First-principles data

Ca3In2As4 [Pnnm], Li on Ca's site, site 2a at 0 0 0
functional: r²SCAN+rVV10 with HSE06 band edges
(0/-) CTL above the VBM: 0.01 eV
(0/-) CTL below the CBM: 0.86 eV